[RPBE] Ni transport along the Σ9 (221) symmetric [1-10]-tilt grain boundary in face-centered cubic Ag (remark: the same calculation in r2SCAN missed its lab check; may depend on the cell's width): migration barrier of the pair of substitutional Ni and a vacancy on Ag sites (along [1-10]) = 0.33 eV, migration barrier of the pair of substitutional Ni and a vacancy on Ag sites (along [11-4]) = 0.58 eV